Calculated properties

We ran HSE06@PBE on the (10-10) face of hexagonal ordered Si0.5Sn0.5 (No. 186) (H-capped slab of thickness 11.1 Å) and found that its valence band maximum below the vacuum level is 4.80 eV. When the (110) face of cubic W (No. 229) (film 8.9 angstroms in thickness) is calculated with WC, the vacuum work function is 4.89 eV. Experiment gives it a work function of 5.1 eV (single crystal, (110) face, photoemission). We ran r2SCAN on a neutral zinc-on-magnesium antisite defect in orthorhombic ordered Mg0.25Zn0.75O (No. 38) (32 atoms per supercell) and found that its average outward displacement of the defect's nearest neighbors is 0.017 Å and its displacement d_max of the most displaced host atom is 0.017 Å. We ran PET-OMAD-S (machine-learned potential) on a neutral Al-on-Ga antisite in GaAl2N3 (Cmc21) (48-atom cell, from the pure elements) and found that its energy of formation is -1.78 eV.